Q: What does band alignment in G0W0 (on r²SCAN's bands) give for the (121) surface plane of orthorhombic perovskite AlScO3 (remark: about 0.5 eV less on a face of like energy)?
A: The E_vac − E_VBM (G0W0, lowest-energy surface) is 9.02 eV and the E_vac − E_CBM (G0W0, most stable face) is 1.31 eV.